* Ti4CuInN2 in P-6m2: DFT (LDA) formation energy -1.24 eV/atom
* TlNaCu2Se2 in P-3m1: DFT (PBEsol) formation energy -0.41 eV/atom
* Ga2GeS in I-42d: DFT (r2SCAN) formation energy -0.39 eV/atom
* L12 Pt$_3$Ti in Pm$\bar{3}$m, #221: DFT (r2SCAN) formation energy -0.92 eV/atom
* monoclinic InAgCu in Cc, #9: BLYP (remark: doubtful: it includes the strain energy of another functional's geometry) formation energy 0.13 eV/atom
* tetragonal AlPt$_2$HfCa in I$\bar{4}$m2, #119: rev-vdW-DF2 (remark: doubtful: it includes the strain energy of another functional's geometry) formation energy -0.97 eV/atom
* cubic NbAlO$_4$ in F$\bar{4}$3m, #216: DFT (r2SCAN) formation energy -3.04 eV/atom
* tetragonal Ni$_2$RhTa in I4/mmm, #139: DFT (LDA) (remark: doubtful: it includes the strain energy of another functional's geometry) formation energy -0.42 eV/atom
* InGaPBi in P2221: DFT (PBEsol) formation energy -0.02 eV/atom
* monoclinic ZnCd$_3$Te$_4$ in Pm, #6: DFT (r2SCAN) formation energy -0.55 eV/atom
* triclinic YLaO$_4$ in P1, #1: hybrid DFT (HSE06) formation energy -2.96 eV/atom
* monoclinic GeSn$_2$Se$_6$ in C2/m, #12: DFT (r2SCAN) (remark: doubtful: it includes the strain energy of another functional's geometry) formation energy -0.32 eV/atom